Calculated properties

SrAl2S4 (space group Cccm, no. 66), conduction electrons / HSE06 + SOC / peak thermoelectric power factor per relaxation time at 300 K 11 ×10¹⁰ W/(m K² s) / peak thermoelectric power factor per relaxation time at 600 K 27 ×10¹⁰ W/(m K² s) / peak thermoelectric power factor per relaxation time at 900 K 39 ×10¹⁰ W/(m K² s)
CaMo2O4 (space group Pnma, no. 62) / r²SCAN+U (remark: without LO-TO splitting) / highest-frequency Γ mode without LO–TO splitting 706 cm-1